Calculated properties

monoclinic Ba(IO₃)₂ (barium iodate) (C2/c) by r2SCAN → K_0 26 GPa
monoclinic ScZr₅C₆ (C2/m) by r2SCAN → ω_p 4.34 eV, root-mean-square Fermi velocity 6.34 ×10⁵ m/s, ρ·λ 17.5 ×10⁻¹⁶ Ω m², plasma frequency along the direction where it is lowest 4.25 eV, maximum plasma frequency 4.42 eV, ρ_0λ along the best axis 16.8 ×10⁻¹⁶ Ω m²
MoRhPt2 (Pmm2) by r2SCAN → bulk resistivity times mean free path along the axis where the product is largest 12.5 ×10⁻¹⁶ Ω m²
tetragonal Ti₃Cu₂Au₂ (I4/mmm) by r2SCAN → average net Bader charge per Ti atom 1.10 e, average net Bader charge per Cu atom -0.41 e, average net Bader charge per Au atom -1.21 e
triclinic FeMo₂Te₄ (P1) by r²SCAN+rVV10 → magnetisation μ_0M 0.002 T, spin polarisation P(E_F) 14 %
orthorhombic La₂GaSi₃ (Pmm2) by r2SCAN → average atomic basin volume of lanthanum from Bader analysis 23.0 Å^3, average atomic basin volume of gallium from Bader analysis 20.8 Å^3, average atomic basin volume of silicon from Bader analysis 22.0 Å^3
hexagonal Zr (zirconium) (P6₃/mmc) by r2SCAN → ΔE_f 0.07 eV per atom
K2InTiCl6 (P-1) by r²SCAN+U+rVV10 → energy above the convex hull 39 meV per atom, density 2.65 g/cm^3
orthorhombic YPd₅Au₂ (Pbam) by r2SCAN → EFG tensor eigenvalue V_zz for Y 2.44 ×10²¹ V/m², Y-site field-gradient asymmetry parameter 0.10
rhombohedral Ca₃Bi₂Te₆ (R-3m) by r²SCAN+rVV10 → bulk modulus B 32.9 GPa
Na4MnSbO6 (P1) by r²SCAN+U → opposite-spin valence band edge below the VBM 1.48 eV, spin splitting between the conduction band edges 0.92 eV
hexagonal YbAgSn (P-6m2) by r2SCAN (remark: metallic, and in good metals electrons carry most of the heat) → K/G 1.65, longitudinal sound velocity 3.47 km/s, transverse acoustic velocity 2.01 km/s, average acoustic velocity 2.23 km/s, T_Debye 231 K, minimum phonon thermal conductivity 0.50 W/m-K
trigonal PbBiInCl₆ (P-31c) by r²SCAN+rVV10 → EFG tensor eigenvalue V_zz for Pb 5.53 ×10²¹ V/m², Pb-site field-gradient asymmetry parameter 0.00, EFG tensor eigenvalue V_zz for Bi 2.75 ×10²¹ V/m², Bi-site field-gradient asymmetry parameter 0.00, Bi quadrupolar coupling magnitude 28.0 MHz, maximum bismuth nuclear quadrupole resonance (NQR) frequency 4.67 MHz
La11Pd4Ga9 (Cmmm) by r2SCAN → average atomic basin volume of lanthanum from Bader analysis 23.8 Å^3, average atomic basin volume of palladium from Bader analysis 23.8 Å^3, average atomic basin volume of gallium from Bader analysis 27.5 Å^3
C8H4F4N2O (P-1) by r²SCAN+rVV10 → electron mass 14° off the a-axis 0.77 m_e, electron effective mass along [11−1] 1.0 m_e, electron effective mass along an axis tilted 23 degrees from [111] 1.1 m_e
rhombohedral Ba₆SnNb₄O₁₈ (R-3m) by r²SCAN shifted to the HSE06 gap → RI at 589 nm (polarization ⊥ c) 2.17, RI at 589 nm (along c) 2.08